DFT results

- LuVO3 perovskite (001) surface, 5.1 Å thick layer: rMS-RPBEl (remark: doubtful: it includes the strain energy of another functional's geometry) surface energy 1.28 J m-2
- ScIrSn (10-10) surface (P-62m), 13.0 Å thick layer: r2SCAN meta-GGA surface energy 1.59 J m-2
- NiCu2 (0001) surface (P-3m1), 12.2 Å thick layer: MACE-MPA-0 (machine-learned potential) surface energy 1.21 J m-2
- CrRu2Zn (P4/mmm), (110) surface, 4.1 Å film: MACE-MPA-0 (machine-learned potential) surface energy 1.95 J m-2
- lithium-intercalated graphite (LiC6), (10-10) surface, 11.2 Å thick layer: DFT-LDA (remark: doubtful: it includes the strain energy of another functional's geometry) surface energy 4.24 J m-2
- ZrPtZn2 (F-43m), (110) surface, 6.7 Å film: r2SCAN+SOC surface energy 1.49 J m-2
- RbAuBr4 (001) surface (P2_1/c), 13.1 Å thick layer: DFT (PBEsol) surface energy 0.08 J m-2
- MgY2F8 (001) surface (C2/m), 8.6 Å thick layer: HSE06 hybrid DFT surface energy 0.62 J m-2
- TiAl8 (110) surface (I4/mmm), 12.2 Å thick layer: WC (remark: doubtful: it includes the strain energy of another functional's geometry) surface energy 1.06 J m-2
- Ru2CoNi3 (11-20) surface (P3m1), 3.9 Å thick layer: PBEsol+SOC surface energy 2.87 J m-2
- Cs3Rb2CuSb2 (11-20) surface (R-3m), 12.5 Å thick layer: DFT-LDA (remark: doubtful: it includes the strain energy of another functional's geometry) surface energy 0.31 J m-2
- WCu4Al3 (P4/mmm), (110) surface, 5.8 Å film: HSEsol (remark: doubtful: it includes the strain energy of another functional's geometry) surface energy 1.59 J m-2
- HfPd3Al2 (10-10) surface (P-3m1), 7.7 Å thick layer: DFT (PBEsol) surface energy 1.81 J m-2
- Y5SiSe5 (100) surface (C2/m), 6.1 Å thick layer: HSE06 hybrid DFT (remark: doubtful: it includes the strain energy of another functional's geometry) surface energy 1.28 J m-2
- ordered Zr0.5Ti0.5O2 (001) surface (C2/m), 21.7 Å thick layer: WC (remark: doubtful: it includes the strain energy of another functional's geometry) surface energy 1.41 J m-2
- La2AgSi3 (P-6m2), (11-20) surface, 8.4 Å film: DFT (PBEsol) surface energy 1.17 J m-2
- Hf2AlN MAX phase (P63/mmc), (11-20) surface, 7.9 Å film: HSEsol (remark: doubtful: it includes the strain energy of another functional's geometry) surface energy 2.33 J m-2
- AgCu3 (110) surface (P4/mmm), 9.5 Å thick layer: HSE06 hybrid DFT (remark: doubtful: it includes the strain energy of another functional's geometry) surface energy 1.14 J m-2
- BaIrAlO6 (11-20) surface (P312), 10.1 Å thick layer: r2SCAN+D3(BJ) surface energy 0.86 J m-2
- Mg5Pt3 (I4/mcm), (101) surface, 7.0 Å film: r2SCAN meta-GGA surface energy 1.14 J m-2
- RaTe (110) surface (Fm-3m), 12.6 Å thick layer: HSE06 hybrid DFT surface energy 0.50 J m-2
- MgGa2 (0001) surface (P6_3/mmc), 10.2 Å thick layer: r2SCAN+SOC surface energy 1.40 J m-2
- Au3InSb2 (I4/mmm), (001) surface, 8.6 Å film: HSE06 hybrid DFT (remark: doubtful: it includes the strain energy of another functional's geometry) surface energy 0.19 J m-2
- Hf4ZrC5 (I4/m), (100) surface, 14.6 Å film: MACE-MPA-0 (machine-learned potential) surface energy 2.62 J m-2